{"compound": "DyCoSn", "space_group": "#62", "method": "DFT-PBEsol", "heat of formation [eV/atom]": -0.54}
{"compound": "lammerite (copper(II) orthoarsenate)", "space_group": "#14", "method": "r2SCAN+U", "heat of formation [eV/atom]": -1.18, "observed": "formation enthalpy = -1522.6 kJ/mol (298 K)"}
{"compound": "C3A", "space_group": "#166", "method": "DFT-HSE06", "heat of formation [eV/atom]": -3.02, "observed": "Ca3Al2O6 (Pa-3): formation enthalpy = -861 kcal/mol (298 K)"}
{"compound": "TaSiAs", "space_group": "P4/nmm", "method": "DFT-PBEsol", "heat of formation [eV/atom]": -0.59}